{"formula": "bare monoclinic HfO2(001)", "case": "F atom (bonded to 2 Hf of the surface; one of 3 alike) of reacted NF3 (split into N (on O) and 3 × F (on Hf)), coverage 0.95 per nm²", "xc": "r²SCAN ΔSCF on r²SCAN+rVV10 geometries", "remark": "its lab check passed, but had no case like this; the surface is metastable, as it has a lower form; other products may be lower", "core-level F 1s binding energy (from the vacuum level of the adsorbate-free surface, calibrated to one measured line) [eV]": 690.57}
{"formula": "clean wurtzite ZnO(101̄0)", "case": "F atom (bonded to Zn of the surface) of reacted NF3 (split into FN (on O) and 2 × F (on Zn)), coverage = 0.75/nm2", "xc": "r²SCAN ΔSCF on r²SCAN+rVV10 geometries", "remark": "its lab check passed, but had no case like this; other products may be lower; less sure, as electrons probably drifted into a level that the hole pulls down", "core-level F 1s binding energy (from the vacuum level of the adsorbate-free surface, calibrated to one measured line) [eV]": 688.08}
{"formula": "β-Si₃N₄(0001) slab terminated by 6.0 OH and 6.0 NH per square nanometer of surface", "case": "F atom (bonded to W; one of 5 alike) of intact adsorbed WF6, coverage = 0.67/nm2", "xc": "HSE06 ΔSCF on r²SCAN+rVV10 geometries", "remark": "its lab check passed, but had no case like this; the surface is metastable, as it has a lower form; a bond of the surface opens; less sure, as electrons probably drifted into a level that the hole pulls down", "core-level F 1s binding energy (from the vacuum level of the adsorbate-free surface, calibrated to one measured line) [eV]": 690.80}
{"formula": "clean α-Al₂O₃(0001) surface", "case": "F atom (bonded to S; F-S 1.60 Å) of intact adsorbed SF4, coverage = 0.73/nm2", "xc": "HSE06 ΔSCF on r²SCAN+rVV10 geometries", "remark": "its lab check passed, but had no case like this; partly dissociated, with a bond stretched by over 18%; at best metastable, as a reacted form is lower; less sure, as electrons probably drifted into a level that the hole pulls down", "core-level F 1s binding energy (from the vacuum level of the adsorbate-free surface, calibrated to one measured line) [eV]": 692.70}